Simulation summary

Task: estimate the DFT (PBEsol) result for Ni-site Co in cubic Ni3Sc (Pm-3m, cubic) (doped with 8.33% cobalt).
Answer: average DOS within approximately ±0.4 eV of the Fermi level 0.959 states/eV per atom, degree of spin polarisation around EF -34.76 %, total magnetization of the cell 2.959 μB and largest atomic spin magnetic moment 1.164 μB

Q: What does revTPSS give for orthorhombic Ag3Li (Fmmm, orthorhombic)?
A: The average DOS within approximately ±0.4 eV of the Fermi level is 0.278 states/eV per atom.